Computed values

GGA-PBEsol predicts that Cs2CaMn2Te4 (space group C2/m) (cell parameters taken from Cs2CaCd2Te4) has a total magnetic moment per atom of 1.11 μB per atom.